crystal; space group; method; remark; enthalpy of mixing ΔH_mix from the P312 end members RbSnInCl6 and RbSnInBr6 [meV atom⁻¹]
monoclinic RbSnInBr4Cl2; C2; r2SCAN; doubtful: the cell and its end members may not have kept one structure; -0.534